Computed values

[r²SCAN] cubic ZrCoIrAl (F-43m): electrons per atom (filled shells, Al 3p) = 2.4, band centre from the Fermi level (filled shells, Al 3p) = -3.57 eV
[r²SCAN+rVV10] orthorhombic Sm3Bi7 (Immm): formation energy = -0.69 eV/atom